We ran r²SCAN on a gold interstitial in alpha-aluminium trifluoride and found that its shortest Au–F separation, defect charge +2 is 2.09 Å and its shortest Au–F separation, defect charge 0 is 2.39 Å.